First-principles data

tetragonal BaInGa3 (I-4m2, no. 119), +2% biaxial strain parallel to (001) / PET-MAD-S 1.6 (machine-learned potential) / strain energy: 4.956 meV atom⁻¹ / ⟨σ_∥⟩ (tension positive): 1.597 GPa
monoclinic CsI2 (C2/m, no. 12), shear strain of +6.75% between the [010] and [100] directions / LDA / strain energy: 1.917 meV atom⁻¹ / shearing stress (τ): 0.191 GPa